First-principles data

[RPBE on rescaled rev-vdW-DF2 geometries] subsurface N_i in W(110), 10.5 N/nm² adlayer (6 per cell), weakest-bound atom placed in its most stable position 2.15 to 4.3 Å beneath the surface, all others adsorbed (remark: the same calculation in rev-vdW-DF2 missed its lab check on pure metals): E_rel with respect to N_ads = 1.61 eV
[r2SCAN+rVV10 on rescaled rev-vdW-DF2 geometries] interstitial N just below the surface of Mo/Si-terminated tetragonal MoSi2(110), least tightly bound of 5 adsorbed N per cell (9.3 per nm²), incorporated at its most favorable site up to 2.15 Å into the slab, with the others kept on the surface (remark: the same calculation in rev-vdW-DF2 missed its lab check on pure metals; the layer reconstructs the surface, and other reconstructions may be lower; a whole plane shifted sideways, so it may depend on the slab's size; reference state: metastable, as a structure with another adatom moved lies lower): E_rel with respect to N_ads = -0.96 eV
[RPBE on rescaled rev-vdW-DF2 geometries] interstitial N in the subsurface of Al-terminated Al3Ta(110), 4.3 N/nm² adlayer (3 per cell), weakest-bound atom placed in its most stable position 2.15 to 5 Å beneath the surface, all others adsorbed (remark: the same calculation in rev-vdW-DF2 missed its lab check on pure metals): E_rel with respect to N_ads = 1.10 eV
[RPBE on rescaled rev-vdW-DF2 geometries] N incorporated interstitially just under the mixed Co–Si termination of CoSi(100), least tightly bound of 8 adsorbed N per cell (10.3 per nm²), incorporated at its most favorable site up to 2.15 Å into the slab, with the others kept on the surface (remark: the same calculation in rev-vdW-DF2 missed its lab check on pure metals; metastable, as a structure with a displaced host atom lies lower; reference state: metastable, as a structure with another adatom moved lies over 1 eV lower): E_rel with respect to N_ads = -0.42 eV
[rev-vdW-DF2] subsurface N_i in Ru(10-11), 10.6 N/nm² adlayer (7 per cell), weakest-bound atom placed in its most stable position 2.15 to 4.3 Å beneath the surface, all others adsorbed (remark: this method missed its lab check on pure metals; reference state: metastable, as a structure with two adatoms bonded lies lower): E_rel with respect to N_ads = 0.87 eV
[RPBE on rescaled rev-vdW-DF2 geometries] subsurface interstitial N under the Si-terminated MnP-type RhSi(011) surface, axes b < a < c, the most weakly bound atom of an adsorbed layer of 5.1 N atoms/nm² (4 per cell), with the others left on the surface, most stable site 2.15 to 4.3 Å deep (remark: the same calculation in rev-vdW-DF2 missed its lab check on pure metals; reference state: metastable, as a structure with another adatom moved lies lower): E_rel with respect to N_ads = 0.93 eV
[RPBE on rescaled rev-vdW-DF2 geometries] N incorporated interstitially just under the mixed Al–Ni termination of NiAl(110), 5.7 N/nm² adlayer (4 per cell), weakest-bound atom placed in its most stable position 2.15 to 4.3 Å beneath the surface, all others adsorbed (remark: the same calculation in rev-vdW-DF2 missed its lab check on pure metals): E_rel with respect to N_ads = 0.61 eV
[rev-vdW-DF2] interstitial N in the subsurface of Sc-terminated ScSi(010), axes c < a < b, the most weakly bound atom of an adsorbed layer of 10.3 N atoms/nm² (6 per cell), with the others left on the surface, most stable site 2.15 to 4.3 Å deep (remark: this method missed its lab check on pure metals; a host atom moved far off its site): E_rel with respect to N_ads = 0.48 eV